Simulation summary

ordered In<sub>0.8</sub>Ga<sub>0.2</sub>As<sub>0.8</sub>Sb<sub>0.2</sub> (space group Cm, no. 8), (010) surface, t<sub>film</sub> = 4.3 Å
functional: r2SCAN+D3(BJ)-ATM
computed band gap: 1.74 eV

Mg3Y3Ir2Zn (space group P31m)
functional: r2SCAN meta-GGA
density of states within about 0.4 eV of the Fermi level: 0.610 states/eV per atom

ordered Mg<sub>0.4</sub>Cd<sub>0.6</sub>S<sub>0.8</sub>Te<sub>0.2</sub> (space group R3m, no. 160), (11-20) surface, t<sub>film</sub> = 4.2 Å
functional: DFT (PBEsol)
ionization potential: 5.96 eV

RhAg<sub>3</sub>Zn<sub>4</sub> (space group P4/mmm, no. 123), point defect Zn<sub>Ag</sub><sup>0</sup> (14-fold site), 32 atoms per supercell
functional: WC
density of states within about 0.4 eV of the Fermi level: 0.263 states/eV per atom

Ti3MnRh4 (space group P4/mmm), neutral Ti vacancy (next to 8 Rh and 6 Ti), 32-atom cell
functional: DFT (PBEsol)
remark: not the ground state
mean outward shift of the defect site's first shell of neighbours: -0.037 Å
largest shift of a host atom: 0.196 Å

NbSn<sub>3</sub>S<sub>8</sub> (space group C2/m, no. 12)
functional: r2SCAN+D3(BJ)
density of states within about 0.4 eV of the Fermi level: 0.206 states/eV per atom

CaZnO<sub>2</sub> (space group Pnma, no. 62)
functional: DFT (PBEsol)
formation energy: -2.23 eV per atom

BaI4 (space group P-1), (010) surface, 15.7 Å film
functional: HSE06 hybrid DFT
remark: doubtful: it includes the strain energy of another functional's geometry
surface energy: 0.15 J/m²

Ru<sub>3</sub>Ge<sub>7</sub> (space group Im-3m, no. 229), point defect v<sub>Ge</sub><sup>0</sup> (7-fold site), 40-atom supercell, Ge-rich conditions
functional: HSE06 hybrid DFT
remark: doubtful: it includes the strain energy of another functional's geometry
formation energy: 2.36 eV

BaAu<sub>2</sub>GaGe (space group P4/nmm, no. 129), (100) surface, t<sub>film</sub> = 9.2 Å
functional: DFT (PBEsol)
work function: 3.69 eV

Ca<sub>2</sub>PdAl<sub>3</sub> (space group P6<sub>3</sub>/mmc, no. 194)
functional: rev-vdW-DF2
density of states within about 0.4 eV of the Fermi level: 0.420 states/eV per atom

Zr<sub>5</sub>Ga<sub>3</sub>, thin (101)-oriented layer, approximately 7 Å thick, with In on the outermost Ga sites
functional: DFT-LDA
density of states within about 0.2 eV of the Fermi level: 1.201 states/eV per atom